Formula; Case; Theory; Remark; Initial-state contribution to the Zn 1s binding energy shift from the average over Zn atoms in the defect-free film [eV]; Zn 1s binding energy shift without final-state effects, relative to the same atom in the absence of the defect [eV]
a-GaZnO (Ga:Zn = 1:5); "Zn atom (bonded to 4 O; 4.00 Å from the defect) at interstitial H (charge -1; as H on metal; nearest metals Zn at 1.6 Å, Zn at 1.7 Å, Zn at 2.7 Å, Zn at 2.9 Å and Zn at 3.0 Å)"; r2SCAN meta-GGA; "not checked against measurements; a learned potential made the glass; usually not the lowest form at this charge; includes a lasting rearrangement of the glass; without the cell's charged background, about 0.2 eV higher per unit of positive charge; with the core hole its sign may differ"; -0.63; -0.45